| Formula | Symmetry | Functional | Result |
|---|---|---|---|
| AsSBr | Pna21 | the Bethe-Salpeter equation (on r2SCAN's bands) | S$_1$ exciton binding energy (BSE) 0.377 eV; splitting between the lowest singlet and the lowest bright exciton 0.000 meV; total oscillator strength of the lowest bright exciton 0.33 per nm³; oscillator strength of the first bright exciton along its strongest polarization direction 1.0 per nm³; E(S$_1$) − E(T$_1$) 141.1 meV |
| TiHfO$_4$ | P2/c | HSE | theoretical direct band gap 4.98 eV |